First-principles data

DFT (PBEsol) run on a single Mo adatom on Ru(0001) with Mn in a quarter of its top layer (remark: the added element's arrangement is assumed) finished: distance to the nearest Ru atom (at its lowest site) = 2.33 Å, height above the clean surface's outermost atom (at its lowest site) = 1.67 Å, Bader charge (at its lowest site) = 0.43 e, magnitude of its Hirshfeld spin moment (at its lowest site) = 0.03 μB